Computed values

Formula & Symmetry & System & Theory & Remark & Polycrystalline P-wave velocity [km/s] & Polycrystalline transverse sound velocity [km/s] & Debye temperature Θ_D from the average sound velocity [K] & measured \\
\hline
manganese nitride Mn4N & Pm-3m & - & DFT (r2SCAN) & doubtful & 5.569 & 2.958 & 421.7 & - \\
rock-salt LuS & Fm-3m & - & PET-OMAD-S (machine-learned potential) & - & 4.160 & 1.850 & 233.9 & - \\
intermetallic FeCoMn2 & Fm-3m & - & MACE-MPA-0 (machine-learned potential) & - & 5.808 & 3.344 & 486.9 & - \\
bct Sn & I4/mmm & input symmetry Immm & DFT-LDA & - & 3.076 & 1.282 & 146.2 & Sn (I41/amd): longitudinal speed of sound = 3380 m/s (293 K), transverse speed of sound = 1600 m/s, or 1.6 km/s (polycrystal); Sn (phase not stated): Debye temperature = 195 K (calorimetric, low temperature) \\
Nb4C3N & Pm-3m & - & PET-OMAD-S (machine-learned potential) & - & 7.549 & 4.171 & 624.2 & - \\
beta-HgS & F-43m & - & LAK & - & 3.231 & 1.468 & 162.9 & HgS (cinnabar, P3121): longitudinal speed of sound = 2.4 km/s, transverse speed of sound = 1.27 km/s; HgS (phase not stated): Debye temperature = 152 K (calorimetric, extrapolated to 0 K) \\
rock-salt ScN & - & - & DFT (PBE) & - & 9.779 & 6.052 & 879.5 & Debye temperature = 721 K \\
PtIrSi & F-43m & - & MACE-MPA-0 (machine-learned potential) & - & 4.795 & 2.383 & 321.2 & - \\
NbMo & Pm-3m & - & PET-OMat-S (machine-learned potential) & - & 5.558 & 2.464 & 322.5 & Nb0.5Mo0.5 (alloy, bcc, Im-3m): Debye temperature = 380 K (calorimetric) \\
MoNiSi & F-43m & - & MACE-MPA-0 (machine-learned potential) & - & 6.130 & 2.647 & 364.4 & - \\
K4SnTe4 & P-43m & - & SevenNet-0 (machine-learned potential) & - & 1.989 & 0.985 & 93.32 & - \\
SnSi5N8 & Pm & - & GFN1-xTB (tight binding) & - & 8.024 & 4.392 & 644.8 & - \\